First-principles data

[HSE06] KTmO2 in R-3m, No. 166 (remark: 4f moments left out): magnetic moment per atom = 0.0 μB/atom
[r2SCAN+rVV10] Sn8Si4TeSe5S10 in P1, No. 1: magnetic moment per atom = 0.0 μB/atom
[r²SCAN] InMo3Te3 in P63/m, No. 176: magnetic moment per atom = 0.0 μB/atom
[r2SCAN+rVV10] MgPtBi in F-43m, No. 216: magnetic moment per atom = 0.0 μB/atom